{"formula": "ordered Hf0.5Zr0.5O2", "sg": "Pc, #7", "case": "complex formed by C replacing O and Ta replacing Hf, ordered alloy, lowest-energy configuration for each charge state", "xc": "DFT-HSE06", "remark": "not checked against measurements", "charge-state +3 relaxation volume, Fermi level pinned to the valence band edge [Å3]": 4.6, "relaxation volume ΔV_rel of the +3 charge state, Fermi energy at the conduction band edge [Å3]": 9.9, "slope of defect formation energy vs. (001) biaxial tensile strain, charge state +3, Fermi level at VBM [meV/%]": -99, "formation energy change per unit tensile strain under [100] uniaxial stress, q = +3, E_F at the valence band maximum [meV/%]": -53}